First-principles data

- tetragonal Ni2BeSi3 (P-4m2, no. 115): a learned potential, on a structure that the potential relaxed and DFT didn't volume after relaxation with a machine-learning interatomic potential instead of DFT 12.34 Å^3/atom, energy of formation ΔEf from a machine-learned interatomic potential at the geometry optimized with that potential rather than DFT -0.317 eV per atom, ML-potential decomposition energy (negative if stable, structure relaxed by the potential and not by DFT) 54 meV/atom